First-principles data

compound	space group	system	theory	mean distance to the nearest neighbour [Å]	distance between the film's outermost nuclei [Å]	shortest distance between two atoms [Å]
TaZrAlO₆	P4₂nm	(100) slab, thickness t = 7.0 Å	DFT-HSE06	1.887	6.812	1.800
Ga₃ZnY₄	Imm2	(100) slab, thickness t = 4.0 Å	DFT-r2SCAN	2.699	3.207	2.482
Ni₅RhTi₆	C2/m	(100) slab, thickness t = 12.7 Å	DFT-PBEsol	2.476	10.78	2.413
Zr₈N₂O	C2/m	(010) slab, thickness t = 3.8 Å	DFT-r2SCAN	2.122	3.035	2.076
AlIn₂As₃	Cmc2₁	(110) slab, thickness t = 12.4 Å	DFT-HSE06	2.504	11.95	2.405
Ag4Al	I4/m	(110) surface, 4.5 Å film	DFT-r2SCAN	2.702	3.117	2.671
Al₄Co₅W	P4/mmm	(110) slab, thickness t = 7.8 Å	DFT-r2SCAN	2.421	6.202	2.372
W₂VCN₂	P6̄m2	(112̄0) slab, thickness t = 4.3 Å	DFT-r2SCAN	2.019	2.689	1.928
CoYGe₂	Cmcm	(001) slab, thickness t = 8.2 Å	DFT-PBEsol	2.478	6.442	2.276
Al₃RhRu₃Ti	P4mm	(110) slab, thickness t = 8.5 Å	DFT-r2SCAN	2.551	6.498	2.509
Zn₃Mo	P6₃/mmc	(0001) slab, thickness t = 11.1 Å	DFT-r2SCAN	2.631	9.151	2.594
Ni₃Ge₄	C2/m	(001) slab, thickness t = 4.7 Å	DFT-r2SCAN	2.359	2.679	2.354
Al₄GaP₂As₃	I4̄m2	(100) slab, thickness t = 7.9 Å	DFT-HSE06	2.385	6.630	2.331
Sn₂Au₂CuAg	Cmme	(010) slab, thickness t = 19.9 Å	DFT-r2SCAN	2.743	17.78	2.676
CdBaOS	P6₃mc	(112̄0) slab, thickness t = 4.2 Å	DFT-HSE06	2.231	2.219	2.050
NiIrScY	F4̄3m	(110) slab, thickness t = 4.6 Å	DFT-r2SCAN	2.604	2.894	2.580